Within r²SCAN+U fit to orders, mean field, NaFeO2 (space group I-42d) (transition: Néel) is found to have a mean-field Néel temperature by the fit to orders of 1145 K.